compound	space group	functional	bulk modulus [GPa]
Ba2Zn2SiSn	No. 187	PBEsol	44
strontium mercury fluoride Sr2HgF6	No. 71	PBEsol	81
barium titanium oxide Ba3Ti2O6	No. 139	r2SCAN	107
AgYScAl intermetallic	No. 216	HSE06	74
Zn3S2Te	No. 119	PET-OMat-S (machine-learned potential)	57
Ba2IBr3	No. 115	PET-OMat-S+D3(BJ) (machine-learned potential)	24
HfTi5C3N3	No. 99	PBEsol	275
TiRh4Al3 intermetallic	No. 123	PET-OMat-S (machine-learned potential)	189